DFT results

Task: estimate the DFT-HSE06 result for CaRa$_{2}$SeO$_{6}$ in Fm-3m, no. 225.
Answer: calculated band-gap energy 3.90 eV

Task: estimate the DFT-r2SCAN result for FeNi$_{3}$ intermetallic in I4/mmm, no. 139.
Answer: imaginary dielectric function ε$_{2}$ (interband only) at 0.5 eV 41, imaginary dielectric function ε$_{2}$ (interband only) at 0.75 eV 25, imaginary dielectric function ε$_{2}$ (interband only) at 1 eV 22, imaginary dielectric function ε$_{2}$ (interband only) at 1.25 eV 29, imaginary dielectric function ε$_{2}$ (interband only) at 1.5 eV 33 and imaginary dielectric function ε$_{2}$ (interband only) at 2 eV 33

Task: estimate the DFT-HSE06 result for Tl3PuSb2Se6 in C2/m.
Answer: calculated lowest direct bandgap 1.30 eV

Q: What does DFT-r2SCAN give for LiRaYS3 in Cmcm?
A: The calculated lowest direct bandgap is 2.55 eV and the calculated band gap in the presence of spin-orbit coupling is 2.31 eV.